First-principles data

With r2SCAN+rVV10 on rescaled r2SCAN geometries, we obtain for interstitial bromine diffusion in Ti5Si3 [P6_3/mcm, no. 193] (remark: not checked against measurements) an Em (3D diffusion, without ZPE) of 6.79 eV and a 3D diffusion barrier with r2SCAN zero-point correction of 6.78 eV.